When the (10-10) surface of HoPdIn (P-62m) (ending in half a plane of HoPdIn over In) is calculated with DFT-r2SCAN, the directionally averaged tensile surface stress is 0.9 N/m.

We ran DFT-r2SCAN on the (110) surface of CaCo2Ga3 (Cmcm) (half a layer of Ga termination above half a layer of Ga and Ca) and found that its directionally averaged tensile surface stress is 0.8 N/m.